DFT results

Cu[B(OH)4]Cl in P4/n
functional: r2SCAN+U
average Cu Bader charge: 1.31 e
average H Bader charge: 0.62 e
average B Bader charge: 2.45 e
average O Bader charge: -1.37 e
average Cl Bader charge: -0.74 e

CuPtSrAs2 in P4/nmm, no. 129
functional: DFT-r2SCAN
average Sr Bader charge: 1.44 e
average Pt Bader charge: -0.79 e
average Cu Bader charge: 0.09 e
average As Bader charge: -0.37 e

HgGdRbSe3 in Cmcm, no. 63
functional: r2SCAN+rVV10
average Rb Bader charge: 0.82 e
average Gd Bader charge: 1.87 e
average Hg Bader charge: 0.22 e
average Se Bader charge: -0.97 e

GaZn4Ag5 in P4/mmm, no. 123
functional: DFT-r2SCAN
average Ag Bader charge: -0.29 e
average Zn Bader charge: 0.31 e
average Ga Bader charge: 0.19 e